Calculated properties

OH-terminated amorphous SiO2 (4.1 OH nm⁻²), B atom (bonded to 3 O of the surface) of the adsorbed product of the step O-H* + (O)2BCl* → (O)3B* + HCl (earlier: BCl3 binds at O-H and loses Cl as HCl, then the grafted group loses Cl as HCl to another O-H), surface coverage 0.69 nm⁻²
functional: r2SCAN on r2SCAN+rVV10 geometries
remark: one small patch, and a learned potential made the glass; the surface is metastable, as it has a lower form; the product may have lower forms
ground-state Bader charge of B: 2.35 e
QTAIM charge of B in the presence of the core hole, including the hole's charge: 2.02 e
increase in the adsorbate's Bader electron population with the core hole (an overestimate of the charge transfer): 1.33

BN in P63/mmc, layered hexagonal structure
functional: r2SCAN+rVV10
Bader charge of B (on the site beside 3 N): 2.28 e
Bader charge of N (on the site beside 3 B): -2.28 e